{"formula": "alpha-Al2O3", "sg": "R-3c", "case": "interstitial H next to interstitial O, charge 0, spin 1/2, about C1 symmetry", "xc": "PBEsol on HSE06 geometries", "remark": "this charge is never the stable one", "summed spin population Σρ(Al) [electrons]": -0.01, "summed spin population Σρ(H) [electrons]": 0.01, "summed spin population Σρ(O) [electrons]": 0.99}